Computed values

PET-MAD-S 1.6 (machine-learned potential) run on MgHgTe2 [Pmn21] finished: bulk modulus B_0 = 37 GPa
MACE-MPA-0 (machine-learned potential) run on Rh2Ni2MgIn3 [Fmmm] finished: bulk modulus B_0 = 124 GPa
MACE-MPA-0 (machine-learned potential) run on tetragonal ZnAc2O4 (zinc actinium oxide) [I4/mmm, no. 139] finished: bulk modulus B_0 = 127 GPa
PET-MAD-S 1.6 (machine-learned potential) run on cubic Rb2NaHgF6 (rubidium sodium mercury fluoride) [Fm-3m, no. 225] finished: bulk modulus B_0 = 42 GPa
DFT-PBEsol run on orthorhombic As1 O8 Sc2 Ta1 [Cmmm, no. 65] finished: bulk modulus B_0 = 200 GPa
PET-OMat-S (machine-learned potential) run on orthorhombic CuBiZrS4 (copper bismuth zirconium sulfide) [Imma, no. 74] finished: bulk modulus B_0 = 64 GPa
DFT-PBEsol run on orthorhombic Ga5 Sb3 Se3 [Pmm2, no. 25] finished: bulk modulus B_0 = 34 GPa
DFT-PBEsol run on Pb4SSeTe2 [R-3m] finished: bulk modulus B_0 = 50 GPa
DFT-PBEsol run on BeCuAgGeSe4 [I-4] finished: bulk modulus B_0 = 67 GPa
SevenNet-0 (machine-learned potential) run on GaB2P3 [P3m1] finished: bulk modulus B_0 = 119 GPa
DFT-PBEsol run on tetragonal intermetallic Au2NiSn [P4/mmm, no. 123] finished: bulk modulus B_0 = 149 GPa
PET-OMAD-S (machine-learned potential) run on tetragonal intermetallic Ti3Ru2Ir [P4/mmm, no. 123] finished: bulk modulus B_0 = 212 GPa
DFT-PBEsol run on orthorhombic Ti3InN (titanium indium nitride) [Pmmm, no. 47] finished: bulk modulus B_0 = 138 GPa
HISS run on cubic intermetallic Ca4Pd [Pm-3m, no. 221] finished: bulk modulus B_0 = 24 GPa
DFT-PBEsol run on MgPtNiAl [F-43m] finished: bulk modulus B_0 = 151 GPa
DFT-HSE06 run on rhombohedral Ga1 In3 P2 Sb2 [R3m, no. 160] finished: bulk modulus B_0 = 57 GPa
PET-OMAD-S (machine-learned potential) run on Ca4GeSe5 [I4] finished: bulk modulus B_0 = 48 GPa
DFT-HSE06 run on tetragonal intermetallic CaZnBi [I4/mmm, no. 139] finished: bulk modulus B_0 = 42 GPa
vdW-DF-C09 run on cubic intermetallic W2MoRu [Fm-3m, no. 225] finished: bulk modulus B_0 = 309 GPa
GAM run on monoclinic As1 Nb1 P2 Ta2 [Cc, no. 9] finished: bulk modulus B_0 = 200 GPa
PET-OMAD-S (machine-learned potential) run on tetragonal Ge1 Rb2 S4 Zn1 [I-42m, no. 121] finished: bulk modulus B_0 = 27 GPa
DFT-PBEsol run on tetragonal KNaS (potassium sodium sulfide) [P4/nmm, no. 129] finished: bulk modulus B_0 = 24 GPa
DFT-PBEsol run on hexagonal intermetallic YNi2Ga [P6_3/mmc, no. 194] finished: bulk modulus B_0 = 103 GPa
DFT-PBEsol run on tetragonal K4InBr5 (potassium indium bromide) [I4/m, no. 87] finished: bulk modulus B_0 = 17 GPa
PET-OMat-S (machine-learned potential) run on tetragonal LaYV2O8 (lanthanum yttrium vanadium oxide) [I-4m2, no. 119] finished: bulk modulus B_0 = 112 GPa
MACE-MPA-0 (machine-learned potential) run on tetragonal intermetallic Ti2Mn2Al3Ga [I4mm, no. 107] finished: bulk modulus B_0 = 126 GPa
PET-OMAD-S (machine-learned potential) run on hexagonal C1 Hf2 Si1 [P6_3/mmc, no. 194] finished: bulk modulus B_0 = 160 GPa
DFT-PBEsol run on tetragonal intermetallic Hf2Co [I4/mcm, no. 140] finished: bulk modulus B_0 = 143 GPa
PET-OMat-S (machine-learned potential) run on orthorhombic As1 Ca1 Mn2 N1 [Cmcm, no. 63] (remark: not the ground state) finished: bulk modulus B_0 = 118 GPa
PET-MAD-S 1.6 (machine-learned potential) run on monoclinic Ca1 Cu2 Se2 Si1 Te2 [C2, no. 5] finished: bulk modulus B_0 = 31 GPa
PET-OMat-S (machine-learned potential) run on monoclinic VAs4 (vanadium arsenide) [C2/c, no. 15] finished: bulk modulus B_0 = 73 GPa
BEEF-vdW run on Ca3SiO5 [P-43m] finished: bulk modulus B_0 = 96 GPa